Computed values

rSCAN gives Sr2CaSnTe3Se (Pm) (remark: doubtful: it includes the strain energy of another functional's geometry) a formation enthalpy of -1.58 eV/atom.
r2SCAN predicts that the lanthanum aluminum carbide La2Al3C (Imm2, orthorhombic) has an average volume per atom of 21.5 A^3/atom.